Computed values

single Al adatom at a triangular-microfacet step edge (B step) on the (0001) face of Re
functional: transition-state theory on r²SCAN+rVV10
remark: this method missed its lab check on barriers
downhill hop rate across the step edge, per path, 25 °C: 16000 s⁻¹
downhill hop rate across the step edge, per path, 100 °C: 780000 s⁻¹
downhill hop rate across the step edge, per path, 250 °C: 6.6e+07 s⁻¹
downhill hop rate across the step edge, per path, 400 °C: 7.8e+08 s⁻¹

a single Au adatom at an A step (with a square microfacet) of Pd(111)
functional: transition-state theory on RPBE with PBEsol's prefactor
remark: the same calculation in r2SCAN+rVV10 missed its lab check on barriers; the slab's magnetism may be an artefact
downhill hop rate across the step edge, per path, 25 °C: 2.4e+07 s⁻¹
downhill hop rate across the step edge, per path, 100 °C: 2.1e+08 s⁻¹
downhill hop rate across the step edge, per path, 250 °C: 2.6e+09 s⁻¹
downhill hop rate across the step edge, per path, 400 °C: 1e+10 s⁻¹

single Ni adatom at a triangular-microfacet step edge (B step) on the (0001) face of Ru
functional: transition-state theory on RPBE with PBEsol's prefactor
remark: the same calculation in r2SCAN+rVV10 missed its lab check on barriers
downhill hop rate across the step edge, per path, 25 °C: 31000 s⁻¹
downhill hop rate across the step edge, per path, 100 °C: 1.2e+06 s⁻¹
downhill hop rate across the step edge, per path, 250 °C: 7.4e+07 s⁻¹
downhill hop rate across the step edge, per path, 400 °C: 7.4e+08 s⁻¹

Ti adatom at a close-packed Nb(110) step
functional: transition-state theory on PBEsol
remark: the same calculation in r2SCAN+rVV10 missed its lab check on barriers; functionals disagree on its spin
downhill hop rate across the step edge, per path, 25 °C: 7.2e-10 s⁻¹
downhill hop rate across the step edge, per path, 100 °C: 1.7e-05 s⁻¹
downhill hop rate across the step edge, per path, 250 °C: 1.6 s⁻¹
downhill hop rate across the step edge, per path, 400 °C: 940 s⁻¹